Calculated properties

Calculations on β-Al₂Te₃ with r2SCAN and r2SCAN+rVV10 yield a static permittivity of 8.
With r2SCAN+SOC, we obtain for hole transport in Sr₂Zr₇O₁₆ [R3̄, no. 148] a Seebeck coefficient at 300 K (doping 1e+18 per cm³) of 657 μV/K, a Seebeck coefficient at 300 K (doping 1e+19 per cm³) of 459 μV/K, a Seebeck coefficient at 300 K (doping 1e+20 per cm³) of 261 μV/K and a Seebeck coefficient at 300 K (doping 1e+21 per cm³) of 76 μV/K.